compound	symmetry	functional	remark	photovoltaic efficiency limit for an absorber thickness of 30 nm [%]	absorption coefficient at 589 nm [per μm]
KAuCl3	C2/m	r2SCAN+rVV10 with independent particles and HSE06's gap	on HSE06's gap	20.6	39.38